DFT results

Within PBE, thortveitite (Sc2Si2O7) ((001) in-plane biaxial strain of +1%) is found to have a theoretical direct band gap of 4.522 eV.
Within LDA, In2GaAlO6 (space group Cm) (-2.4% uniaxial strain along [100]) is found to have a theoretical direct band gap of 1.198 eV.
Within LDA, SrAl2ZrO6 (space group R32, No. 155) is found to have a theoretical direct band gap of 3.600 eV.
ZnSc2O4 (space group Fd-3m, No. 227) ((001) in-plane biaxial strain of +2%) was studied in PBE, where its theoretical direct band gap equals 2.990 eV.